According to GGA-PBEsol, a phosphorus-for-nitrogen substitution (PN) in Li₂UN₂ [#164] (substituted fraction x = 1/18) has a D(E) averaged from about 0.4 eV below to about 0.4 eV above EF of 0.857 states/eV per atom, a spin polarization around the Fermi energy of 52.55 %, a total spin moment per cell of 15.11 μB and a highest spin moment of any atom of 1.284 μB. At the r2SCAN+SOC level, RhIr₂Te₆ [#12] shows a D(E) averaged from about 0.4 eV below to about 0.4 eV above EF of 0.272 states/eV per atom. At the HSE12s level, a hafnium-for-scandium substitution (HfSc) (12-fold site) in Sc₅Pd₂Au [#140] (substituted fraction x = 1/20) shows a D(E) averaged from about 0.4 eV below to about 0.4 eV above EF of 0.762 states/eV per atom. At the HISS level, a neutral selenium-site vacancy (VSe) (next to 1 Sb and 2 Ti) in a sheet of TiSbSe₄ (36-site supercell) shows a D(E) averaged from about 0.4 eV below to about 0.4 eV above EF of 0.225 states/eV per atom. According to r²SCAN, a scandium-for-titanium substitution (ScTi) in TiFe₄Au [#216] (substituted fraction x = 1/4) (remark: doubtful) has a D(E) averaged from about 0.4 eV below to about 0.4 eV above EF of 0.655 states/eV per atom, a spin polarization around the Fermi energy of -54.93 %, a total spin moment per cell of 35.7 μB and a highest spin moment of any atom of 2.618 μB. According to EV93, a neutral Hf vacancy in Hf2NbAl [P4/mmm] (32-atom cell) has a D(E) averaged from about 0.4 eV below to about 0.4 eV above EF of 1.001 states/eV per atom. According to vdW-DF-cx, Sr₃Mg₂In₉ [#12] has a D(E) averaged from about 0.4 eV below to about 0.4 eV above EF of 0.407 states/eV per atom. According to r²SCAN, a gallium-for-gold substitution (GaAu) in Ni₃AuC [#221] (substituted fraction x = 1/8) has a D(E) averaged from about 0.4 eV below to about 0.4 eV above EF of 0.724 states/eV per atom, a spin polarization around the Fermi energy of -9.93 % and a highest spin moment of any atom of 0.175 μB. At the r²SCAN level, Al substituting for Si (5-fold site) in Y2NbIr4Si3 [P-4m2] (1 in 12) shows a D(E) averaged from about 0.4 eV below to about 0.4 eV above EF of 0.546 states/eV per atom. At the MS-B86bl level, Pd₃Al [#127] shows a D(E) averaged from about 0.4 eV below to about 0.4 eV above EF of 0.591 states/eV per atom. At the GGA-PBEsol level, a neutral carbon-site vacancy (VC) in Y₅C [#166] (24-site supercell) shows a D(E) averaged from about 0.4 eV below to about 0.4 eV above EF of 1.293 states/eV per atom. According to GGA-PBEsol, a neutral Sr vacancy in Sr2Au3ZnGa4 [P-4m2] (40-atom cell) has a D(E) averaged from about 0.4 eV below to about 0.4 eV above EF of 0.469 states/eV per atom.